formula; symmetry; case; functional; remark; highest optical phonon frequency at Γ [cm⁻¹]
GeSbSe3; R-3; -; PET-OMat-S+D3(BJ) (machine-learned potential); without LO-TO splitting; 306
K2TlInBr4; P2/m; -; MACE-MPA-0 (machine-learned potential); without LO-TO splitting; 110
cadmium tin selenide Cd4SnSe5; I4/mmm; uniaxially strained by +1% along [110]; PET-MAD-S 1.6 (machine-learned potential); without LO-TO splitting; 166
Ga5N3P2; R3m; -; r2SCAN meta-GGA; without LO-TO splitting; 655
KYSSe; R3m; -; r2SCAN meta-GGA; without LO-TO splitting; 258
La2Sc3P4As; Imm2; -; CHGNet 0.3.0 (machine-learned potential); without LO-TO splitting; 256
fluorite-type platinum dialuminide; Fm-3m; -; r2SCAN meta-GGA; without LO-TO splitting; 297
RbKSeS; P3m1; -; DFT (PBEsol); without LO-TO splitting; 351
In2BAl2N5; R3m; -; MACE-MPA-0 (machine-learned potential); without LO-TO splitting; 1069
TiCo2Ge; Fm-3m; on the lattice of TiCo2Si; HSE06 hybrid DFT; without LO-TO splitting; 282
yttrium indium scandium telluride YInSc2Te2; P4mm; +1.6% equibiaxial strain in (001); DFT (PBEsol); without LO-TO splitting; 255
CaNi2Cd; R-3m; on the lattice of BaNi2Cd; HSE06 hybrid DFT; without LO-TO splitting; 209
TiZr2S2Se4; C2/m; +0.75% equibiaxial strain in (010); rVV10; without LO-TO splitting; 296
mercury zinc telluride HgZn2Te3; Imm2; -; GAM; without LO-TO splitting; 144
intermetallic LaCuAu2; I4/mmm; -; PET-OMat-S (machine-learned potential); without LO-TO splitting; 128
Cd2AsBr; I-42d; -; r2SCAN meta-GGA; without LO-TO splitting; 246